HSE06 on r²SCAN geometries gives cubic SrTiO3 (Pm-3m) with Ce on 12.5% of the Ti sites (2.1×10²¹ cm⁻³) (periodic array of neutral dopants, at the undoped r2SCAN lattice, no spin-orbit coupling) (remark: not checked against measurements; forms that distort the whole host were lower; other states lie between the host-like edges) an energy separation of filled and empty bands in the doped crystal at the calculated k-points of 3.428 eV.
optB88-vdW//rev-vdW-DF2 gives Si₂H₆* → SiH₃SiH₂* + H* on Br-precovered, Si-terminated Mo₃Si(110) (7.4 Br/nm²) (periodic surface cell of 1.35 square nanometres) (remark: not checked against measurements; the layer rearranges into a higher form than its reference, and a lower one may exist; an adsorbed state may be short-lived) a reaction energy relative to isolated adsorbed species, without coadsorbate interactions of 0.39 eV.
RPBE on r²SCAN geometries gives a Ge atom occupying a Ta lattice site in tetragonal Ta₄N₃ in I4/mmm (NaCl-type lattice with ordered vacancies, most favourable of the nonequivalent sites) (remark: not checked against measurements) a defect formation energy of dissolved Ge, chemical potentials fixed by bulk Ge and bulk Ta of 2.10 eV.
r²SCAN predicts that an O atom (bonded to 2 In and 2 Zn; 2.43 Å from the defect) at an O vacancy (charge +2; the missing O was bonded to 3 In and 1 Zn; nearest metals In at 2.2 Å, Zn at 2.2 Å, In at 2.5 Å, In at 2.5 Å and Zn at 3.2 Å) in amorphous InZnO_x (In/Zn = 1/2) (remark: not checked against measurements; a learned potential made the glass; includes a lasting rearrangement of the glass; without the cell's charged background, about 0.2 eV higher per unit of positive charge; with the core hole its sign may differ) has an O 1s XPS binding energy shift (initial-state approximation) referenced to the mean of all O sites in the defect-free film of 0.54 eV and a change in the atom's initial-state O 1s binding energy on introducing the defect of 0.51 eV.
optB88-vdW//rev-vdW-DF2 gives HCO(ads) on Ir(211) precovered with cyclopentadienyl (Cp) groups at 1.6 per nm² (periodic surface cell of 1.82 square nanometres) (remark: the same calculation in rev-vdW-DF2 missed its lab check on clean surfaces; the clean surface's cell may differ in width) a ΔΔE_ads vs. clean surface (positive = weaker binding) of 0.03 eV.
r²SCAN predicts that an O atom (bonded to 3 In and 1 Ga; 2.97 Å from the defect) at an O vacancy holding one H (charge -1; as H on metal; the missing O was bonded to 2 In and 2 Ga; nearest metals Ga at 1.8 Å, In at 2.3 Å, In at 2.6 Å, Ga at 3.4 Å and Ga at 3.5 Å) in amorphous InGaO_x (In/Ga = 3/1) (remark: not checked against measurements; a learned potential made the glass; the structure isn't a minimum in HSE06; it may ionize in a larger cell; metals trap two of the electrons, and in HSE06 such forms are almost never as stable as charge +1; includes a lasting rearrangement of the glass; without the cell's charged background, about 0.2 eV higher per unit of positive charge; with the core hole its sign may differ) has an O 1s XPS binding energy shift (initial-state approximation) referenced to the mean of all O sites in the defect-free film of 0.44 eV and a change in the atom's initial-state O 1s binding energy on introducing the defect of 0.08 eV.
ωB97M-V/SMD//B3LYP-D4 gives the aqueous cleavage of the In-O bond of [In(OH)3-OSi(OH)3]⁻ (a cluster model of a silicate of In) by H2O2 (keeping its O-O bond) (3 extra explicit H2O, [etchant] = 1 M, incoming ligand coordinates to the metal first) (remark: this method missed its lab check; the metal has fewer neighbors than in many solids, so may react far more easily than its film; the metal may hold too few waters; ωB97M-V's barriers on metals are below measured ones; forms with a further bridge, which can be much lower, were left out) a gas-phase electronic contribution to the activation free energy at 25 °C of -7.7 kJ/mol, a continuum solvation correction ΔΔG_solv to the free-energy barrier at 25 °C of 40.9 kJ/mol, a zero-point energy contribution to the Gibbs free energy of activation at 25 °C of 1.7 kJ/mol, a thermal correction to ΔH‡ at 25 °C (ZPE not included) of -3.3 kJ/mol and a −TΔ‡S (25 °C) of 7.7 kJ/mol.
r²SCAN predicts that Al diffusion via vacancies in hexagonal hafnium diboride (HfB₂) in P6/mmm (substitutional on the Hf site, paired with a Hf vacancy, chemical potentials limited by the elemental phases or spontaneous vacancy formation, competing compounds neglected) (remark: this method missed its lab check; may not be converged with the cell's size; an upper bound; a lower path may be missing; diffusion in real samples may be far faster) has a Hf-rich activation energy for diffusion via equilibrium vacancies of 10.02 eV and a B-rich activation energy for diffusion via equilibrium vacancies of 6.81 eV.
r²SCAN+rVV10 predicts that Ta at an interstitial site in B1 lead(II) selenide (remark: the spin is unsure; a lower state may be missing) has an unpaired-electron count n_unp at a net charge of +5 of 0.0, an unpaired-electron count n_unp at a net charge of +4 of 1 and a Ta site-projected magnetic moment inside the PAW augmentation sphere, defect charge +4 of 0.30 μB.
HSE predicts that a Hf atom occupying a La lattice site in cubic lanthanum(III) oxide (at the 8a Wyckoff position with 6 O nearest neighbours, average distance 2.45 Å) (remark: this method missed its lab check) has a lowest value of q among the stable charge states of 0.00 e.
r²SCAN predicts that an O atom (bonded to 2 In and 2 Zn; to 2 In and 1 Zn without the defect; 3.90 Å from the defect) at interstitial H (charge -1; as a hydroxyl; nearest metals In at 2.6 Å, In at 2.7 Å, Ga at 2.7 Å, In at 2.8 Å and In at 3.0 Å) in amorphous In-Ga-Zn oxide (In:Ga:Zn = 2:1:2) (remark: such values missed their lab check; a learned potential made the glass; it may ionize in a larger cell; metals trap two of the electrons, and in HSE06 such forms are almost never as stable as charge +1; includes a lasting rearrangement of the glass) has a ¹⁷O C_Q of 3.47 MHz and an asymmetry parameter η of the electric field gradient tensor of 0.44.
HSE06 on r²SCAN geometries predicts that an In atom (bonded to 5 O and 1 H; to 5 O without the defect; 1.95 Å from the defect) at an O vacancy holding one H (charge -1; as H on metal; the missing O was bonded to 2 In and 2 Zn; nearest metals Zn at 1.7 Å, Zn at 2.0 Å, In at 2.1 Å, In at 2.1 Å and In at 3.1 Å) in amorphous In-Ga-Zn oxide (In:Ga:Zn = 1:1:2) (remark: such values missed their lab check, which had only other elements; a learned potential made the glass; it may ionize in a larger cell; metals trap two of the electrons, and in HSE06 such forms are almost never as stable as charge +1; the sign means little, as η is near 1) has a ¹¹⁵In nuclear quadrupole coupling constant (C_Q) of -163 MHz.
harmonic transition-state theory on rev-vdW-DF2 predicts that the elementary step SiH₂Cl₂* → SiHCl₂* + H* on the Ir-precovered (19.1 per nm²) Si-terminated IrSi(011) surface, axes b < a < c (periodic surface cell of 1.57 square nanometres) (remark: this method missed its lab check on clean surfaces' barriers; the surface itself rearranges; it may split as it lands; the saddle is mainly another motion than the bond's breaking) has a log₁₀ of the forward rate constant kf (s⁻¹) at 200 °C of 11.3, a log₁₀ of the forward rate constant kf (s⁻¹) at 300 °C of 11.5 and a log₁₀ of the forward rate constant kf (s⁻¹) at 400 °C of 11.6.
LAK on r²SCAN geometries predicts that Pb-doped InP (F-43m, 6.25% of In sites substituted, 1.2×10²¹ cm⁻³) (periodic impurity array (q = 0), undoped r2SCAN+rVV10 latt. params., w/o SOC) (remark: not checked against measurements; its carriers are neither clearly free nor bound) has a mean energy of the minority-spin Pb s level in the conduction band (above the valence band edge) of 1.66 eV, a bottom of the minority-spin Pb s level in the conduction band (above the valence band edge) of 1.40 eV, a top of the minority-spin Pb s level in the conduction band (above the valence band edge) of 1.75 eV, a filling of the minority-spin Pb s level in the conduction band of 0.0 % and a share on Pb of the minority-spin Pb s level in the conduction band of 28 %.
harmonic transition-state theory on optB88-vdW//rev-vdW-DF2 predicts that the step CH₃CH₂I* → C₂H₅* + I* on DMBD-precovered Ru(0001) (1.3 DMBD/nm²) (1.59 nm² cell, dmbd: 2,3-dimethylbutadiene) (remark: the same calculation in rev-vdW-DF2 missed its lab check on clean surfaces' barriers; further bonds break past the saddle) has a log₁₀ of the forward rate constant kf (s⁻¹) at 200 °C of 11.9, a log₁₀ of the forward rate constant kf (s⁻¹) at 300 °C of 12.1, a log₁₀ of the forward rate constant kf (s⁻¹) at 400 °C of 12.2 and a 300 °C reverse rate constant per site at unit coverages, log10(k/s⁻¹) of 0.2.
rev-vdW-DF2 predicts that the band of the Sn-O stretch of OH bonded to Sn (the higher in wavenumber of 2 such; one mode per cell) at the reacting site before the step Sn-O-H* + HfCl4 → Sn-O-HfCl3* + HCl (earlier: SnCl4 binds at O-H and loses Cl as HCl, then H2O replaces the grafted group's Cl with OH, releasing HCl (three times)) on α-cristobalite SiO2(101) with 4.9 single silanols per nm² (1.6 nm² cell) has an avg. bond length (stretching bonds) of 1.978 Å.
PBEsol on HSE06 geometries gives a complex of a Cd atom occupying a Ga lattice site and a Mn atom occupying a Ga lattice site in gallium(III) nitride (GaN) (charge -1, spin 2, about Cs symmetry, nucleus: Ga with 4 N at 1.95 Å, 3.18 Å from the atom with the most spin, mean of 2 alike) a Voronoi spin population of the atom of 0.007 electrons.
r²SCAN gives the recoil ejection of H from the surface of initially bare Si(100), with buckled dimers (p(2×2)), then modified (added H: 5.1 per nm²) (kick along the outward normal to the H atom, which has 1 H-Si bond to the surface and is outermost, 1.18 nm² cell at 0 K) (remark: this method missed its lab check on differences between elements' cohesive energies) an unrelaxed binding energy of H (cost of removal as a neutral atom, all atoms fixed) of 3.51 eV.
r²SCAN on HSE06 geometries gives a complex of a C atom occupying a N lattice site and an Y atom occupying an Al lattice site in aluminum nitride (AlN) (charge 0, spin 1/2, about C3v symmetry, nucleus: Al with 4 N at 1.88 to 1.89 Å, 4.19 Å from the atom with the most spin, mean of 6 alike) a ²⁷Al CQ of 1.16 MHz and a Voronoi spin population of the atom of 0.002 electrons.
r²SCAN gives an O atom (of a hydroxyl; neighbours Zn at 2.01 Å (which has 4 O), In at 2.24 Å (4 O); H at 0.977 Å; 0.98 Å from the defect) at interstitial H (charge -1; as a hydroxyl; nearest metals Zn at 2.5 Å, In at 2.7 Å, Zn at 2.7 Å, Zn at 2.8 Å and In at 3.1 Å) in amorphous In-Ga-Zn-O (In:Ga:Zn = 2:1:3) (remark: not checked against measurements; a learned potential made the glass; metals trap two of the electrons, and in HSE06 such forms are almost never as stable as charge +1; includes a lasting rearrangement of the glass; without the cell's charged background, about 0.2 eV higher per unit of positive charge; with the core hole its sign may differ) an O 1s XPS binding energy shift (initial-state approximation) referenced to the mean of all O sites in the defect-free film of 0.22 eV and a change in the atom's initial-state O 1s binding energy on introducing the defect of 0.26 eV.
B2GP-PLYP-D3(BJ)//ωB97X-D3(BJ) predicts that gaseous PdCl2(tmeda) (name: dichloro(tetramethylethylenediamine)palladium) (remark: not checked against measurements) has a first vertical ionization energy of 8.07 eV, an ionization energy (adiabatic) of 8.09 eV, an E(neutral) − E(anion) with both at the neutral equilibrium geometry of 0.31 eV, an adiabatic electron affinity (AEA) of 1.18 eV and a vertical detachment energy of the anion of 2.22 eV.
HSE06 on r²SCAN+rVV10 geometries gives polar orthorhombic ZrO₂ (space group Pca2₁) (-1% biaxially strained (101) film, homogeneous polarization reversal along the T-phase path) (remark: not checked against measurements) an energy barrier for polarization reversal of 42.7 meV per formula unit.
HSE gives interstitial N in HfZrO4 in Pc (net spin 1 μB at charge +2 and 0 μB at charge +1, in a metastable form at charge +1) (remark: the host also self-traps holes; from an extrapolated curve; such barriers missed their lab check, and real ones can be far lower) a height of the crossing point above the initial-state minimum in the configuration coordinate diagram, hole capture at q = +1 of 0.00 eV.
HISS predicts that a near-interface Si vacancy in Si₂N₂O/Si(001) (9.0 Å into Si from interface 2, 4-fold Si-coordinated site) (remark: one site in one model; the defect moves or rebonds away from this site; a broken-symmetry spin state; the same calculation in HSE06 missed its lab check) has an effective correlation energy U_eff at charge state -1 of 0.29 eV.